First-principles data

HSE06-D3(BJ)//r2SCAN+rVV10 run on amorphous SiO2 with a surface OH concentration of 4.1 per nm², reaction O-H* + O-Co(iPr-amd)* → (O)2Co* + HiPr-amd (later ligand exchange; following O-H* + Co(iPr-amd)2 → O-Co(iPr-amd)* + HiPr-amd; the grafted Co is bonded to one O of the surface; iPr-amd = N,N'-diisopropylacetamidinato), periodic surface cell, 1.45 nm² (remark: not checked against measurements; may be largely strain; one patch of a glass that a learned potential made; the reference surface isn't in its lowest form) finished: desorption energy of the gaseous product = 2.41 eV